Computed values

| Crystal | Space group | System | Functional | EA [eV] |
|---|---|---|---|---|
| CoAl2TeO8 (010) | Cmmm | thickness t = 9.5 Å | r2SCAN | 7.53 |